Simulation summary

formula; symmetry; system; functional; result
BiAl4As2; P1; -; GGA-PBEsol; volume per atom 22.5 Å³/atom
CdF2; Pnma; biaxially strained by +3% in the (010) plane, cell otherwise fixed; HSE; "avg. NN distance r_NN 2.319 Å; shortest F–neighbor distance in the first coordination shell 2.313 Å; maximum first-shell F–neighbour separation r_max 2.390 Å"